cyclic C(CHCH3)CHCHCHCH adsorbed on the Rh(111) surface
functional: rev-vdW-DF2
shortest C-Rh distance (adsorbate C, surface Rh): 2.10 Å
maximum C-C bond length within the adsorbate: 1.51 Å